Computed values

compound & symmetry & theory & calculated band gap [eV] \\
\hline
orthorhombic Sn$_2$InSbTe$_5$ & Cmc2$_1$, no. 36 & HSE12s & 1.1 \\